Simulation summary

Formula  Space group  System  Functional  Remark  Result  observed
HfTiO4  I-4m2  neutral Hf vacancy, 30-atom cell  B3LYP  -  calculated max. energy gap near E_F 2.686 eV; calculated energy separation between the highest filled and lowest empty states 1.336 eV; cell spin magnetic moment 4 Bohr magnetons; maximum site-projected spin moment 1.234 Bohr magnetons  HfTiO4 (orthorhombic, Pbcn): optical gap 3.42 eV (nanostructure, nanocrystalline sputtered film, allowed indirect transition, optical transmission)
carbon  #166  2D slab, 2-layer  rev-vdW-DF2  -  cleavage energy E_cl 0.37 J/m2  -
ordered AlP0.4As0.6  #44  neutral vacant As site (site 2 of 2), 30-atom host supercell  PBE+D3  doubtful: the moment doesn't fit the electron count, so bands are partly filled on this k-mesh  cell spin magnetic moment 0.894 Bohr magnetons; maximum site-projected spin moment 0.046 Bohr magnetons  -
copper indium ditelluride  #115  2D slab, 3-layer  r2SCAN+D3(BJ)  -  CBM depth below vacuum 3.98 eV  -
ordered In0.5Al0.5P0.5As0.5  #160  neutral As self-interstitial, 28-atom host supercell  PW91  -  cell spin magnetic moment 0.991 Bohr magnetons; maximum site-projected spin moment 0.292 Bohr magnetons  -
WMoSi4  Pmmn  -  LDA  -  DOS within ~0.4 eV of E_F 0.129 states/eV per atom  -
In2Ga2N2AsP  #6  Si at the N position (site 2 of 4), 1 out of 6  PBE+D4  -  calculated energy separation between the highest filled and lowest empty states 0.000 eV  -
ordered Sn0.25Ge0.75Se  #11  2D slab, 1L  LDA  doubtful: it includes the strain energy of another functional's geometry  formation enthalpy -0.14 eV atom⁻¹  -
Pt3LiPd  P2/m  -  PET-OMat-S (machine-learned potential)  -  bulk modulus B_0 174 GPa  -
ordered Mg0.5Zn0.5O  #123  -  PBE  doubtful: it includes the strain energy of another functional's geometry  E_mix (ref. MgO and ZnO, both Fm-3m) -6.499 meV atom⁻¹  -
α-cristobalite germanium(IV) oxide  -  F at the O position, 1 out of 16  r2SCAN  doubtful: it includes the strain energy of another functional's geometry  energy of substitution 0.99 eV  -
Cs3P2Cl9  #164  neutral vacant P site, 28-atom host supercell  r2SCAN+rVV10  -  maximum site-projected spin moment 0.238 Bohr magnetons  -
NbTi3Si4  #47  neutral vacant Nb site, vs. pure elements, 32 atoms/cell  revPBE  doubtful: it includes the strain energy of another functional's geometry  defect formation energy 1.50 eV  -
germanium(II) telluride  #194  (10-10) facet, 7.4-Å-thick slab  PBE  -  CBM depth below vacuum 4.05 eV  GeTe (R3m): electron affinity 4.2 eV (2e+20 carriers per cm³, from Al-Al2O3-GeTe junction, tunnelling)
L12 PdNi3  -  (111) facet, 8.4-Å-thick slab  MEAM (force field)  -  surface energy σ 1.50 J/m2  -
germanium  #194  (0001) facet, 7.4-Å-thick slab  LDA (VWN)  -  DOS within ~0.2 eV of E_F 0.485 states/eV per atom  -
cotunnite (PbCl2)  Pnma  (010) surface, 9.0 Å film  HSE06@PBE  -  calculated min. direct gap 4.499 eV  bulk PbCl2 (orthorhombic, Pnma): band gap 4.86 eV (5 K, from n=1 and n=2 excitons, assumed hydrogenic, exciton series)
lutetium(III) nitride  #225  (001) facet, 14.1-Å-thick slab  PBE  doubtful: it includes the strain energy of another functional's geometry  surface energy σ 1.15 J/m2  -
ErRuNiSi2  #119  (100) facet, 4.0-Å-thick slab  PBE  -  E_vac − E_F 4.23 eV  -
CaF2-type nickel disilicide  -  Ge at the Si position, 1 out of 16  PBE  -  a 5.464 Å; average distance from the impurity site to the 4 nearest atoms 2.410 Å; atomic volume change ΔΩ/Ω_0 1.123 %  -
Sr2OS  #166  (11-20) facet, 5.9-Å-thick slab  PBE0@PBE  -  CBM depth below vacuum 1.71 eV  -
AuSn2Sb2  C2/c  -  PBEsol  -  minimum interatomic distance 2.842 Å  -
In4Al2P5Sb  #6  -  PBEsol  -  mean atomic volume 24.9 Å3/atom  -
zinc(II) chloride  #137  2D slab, 1L  r2SCAN+D3(BJ)  -  CBM depth below vacuum 3.13 eV  -